* trigonal I2 Yb1 (space group P3̄m1, trigonal): r²SCAN + SOC energy separation of the spin-split valence bands 0.00 meV, linear spin-splitting coefficient for holes 0.00 eV Å, spin-splitting energy ΔE (CB) 0.00 meV, spin-splitting coefficient α for conduction electrons 0.00 eV Å